DFT results

| formula | symmetry | theory | remark | energy of mixing from ZrNbSn and ZrNbGe in the I4/mmm structure [meV/atom] |
|---|---|---|---|---|
| Zr2Nb2SnGe | Cmcm | r²SCAN | doubtful: the cell and its end members may not have kept one structure | 35.65 |